First-principles data

compound & case & functional & remark & result \\
\hline
Sb-doped GaN (P63mc, 6.25% of N sites substituted, 2.7×10²¹ cm⁻³) & periodic dopants in charge state q = 0, undoped lattice parameters from r2SCAN, w/o SOC & LAK on r2SCAN geometries & not checked against measurements; the valence band edge is ill-defined & computed average second-lowest impurity-band energy in the gap above the valence-band edge 0.92 eV; computed bottom of the second-lowest impurity band in the gap above the valence band edge 0.63 eV; computed maximum energy of the second-lowest defect band in the gap above the VBM 2.19 eV; occupation of the second-lowest in-gap impurity band 100 %; share on Sb of the second-lowest impurity band in the gap 40 %; Sb-neighbor fraction of the second-lowest IB in the gap 20 % \\
C2/m β-Ga₂O₃ with 8.33% P-for-Ga substitution (3.2×10²¹ dopants per cm³) & periodic supercell, dopant charge state q = 0, site next to 4 O, undoped r2SCAN cell parameters, site point group m, SOC not included & DFT (r2SCAN) & not checked against measurements; another form is close in energy, and other methods may prefer it & computed average second-lowest impurity-band energy in the gap above the valence-band edge 1.87 eV; computed bottom of the second-lowest impurity band in the gap above the valence band edge 1.50 eV; computed maximum energy of the second-lowest defect band in the gap above the VBM 2.08 eV; occupation of the second-lowest in-gap impurity band 100 %; share on P of the second-lowest impurity band in the gap 32 %; P-neighbor fraction of the second-lowest IB in the gap 26 % \\
3C-SiC (space group F-43m) doped with 1.5×10²¹ cm⁻³ Ti occupying 3.12% of the C sites & ordered doping, neutral 3m-symmetry centers, lattice parameters constrained to undoped r2SCAN values, excluding spin-orbit coupling & HSE06 on r2SCAN geometries & not checked against measurements & computed average second-lowest impurity-band energy in the gap above the valence-band edge 1.39 eV; computed bottom of the second-lowest impurity band in the gap above the valence band edge 1.31 eV; computed maximum energy of the second-lowest defect band in the gap above the VBM 1.42 eV; occupation of the second-lowest in-gap impurity band 100 %; share on Ti of the second-lowest impurity band in the gap 45 %; Ti-neighbor fraction of the second-lowest IB in the gap 21 % \\
SnO2 (P42/mnm) with Se on 3.12% of the O sites (1.7×10²¹ cm⁻³) & periodic array of neutral dopants, at the undoped r2SCAN lattice, site symmetry m, no spin-orbit coupling & LAK on r2SCAN geometries & not checked against measurements; another form is close in energy, and other methods may prefer it & computed average second-lowest impurity-band energy in the gap above the valence-band edge 0.75 eV; computed bottom of the second-lowest impurity band in the gap above the valence band edge 0.72 eV; computed maximum energy of the second-lowest defect band in the gap above the VBM 0.79 eV; occupation of the second-lowest in-gap impurity band 100 %; share on Se of the second-lowest impurity band in the gap 45 %; Se-neighbor fraction of the second-lowest IB in the gap 5 % \\
MgZnO₂ (Pmc2₁) with 6.25% Sb substitution for Mg (1.3×10²¹ cm⁻³) & ordered-alloy crystal, periodically repeated neutral dopant, fixed undoped r2SCAN cell, mirror-only (m) site, no spin–orbit coupling & LAK on r2SCAN geometries & not checked against measurements; another form is close in energy, and other methods may prefer it & computed average second-lowest impurity-band energy in the gap above the valence-band edge 0.70 eV; computed bottom of the second-lowest impurity band in the gap above the valence band edge 0.59 eV; computed maximum energy of the second-lowest defect band in the gap above the VBM 0.71 eV; occupation of the second-lowest in-gap impurity band 100 %; share on Sb of the second-lowest impurity band in the gap 24 %; Sb-neighbor fraction of the second-lowest IB in the gap 55 % \\